When a layer of ethylbenzene adsorbed on the Ru(10-15) surface (1.69 nm² cell, PhEt: ethylbenzene) is calculated with rev-vdW-DF2, the WF at 2.4 per nm² is 3.40 eV and the average Bader charge per adsorbate at a coverage of 2.4 nm⁻² is -0.46 e.

We ran HSE06 ΔSCF on r2SCAN+rVV10 geometries on a surface Zn atom (bonded to 4 O; 2.6 Å below the adsorbate-free surface's top heavy atom) beside intact adsorbed HfCl4 on amorphous InGaZnO4 with 6.9 OH per nm² (coverage 0.86 per nm²) (remark: its lab check passed, but had no case like this; one small patch, and a learned potential made the glass; the surface is metastable, as it has a lower form; a bond of the surface opens) and found that its Zn 2p3/2 BE shift from the substrate signal is -0.14 eV.

When a P substitutional on Si complexed with the O vacancy (PSi–VO) in alpha-quartz SiO2 [P3221] (charge 0, spin 1/2, about C1 symmetry, nucleus: Si with 3 O at 1.64 Å, with the most spin) is calculated with r2SCAN on HSE06 geometries (remark: the isotropic part lacks core polarization), the isotropic hyperfine constant a(²⁹Si) is -974 MHz and the anisotropic HF interaction constant b for ²⁹Si (defined by A∥ = a + 2b) is -40.0 MHz.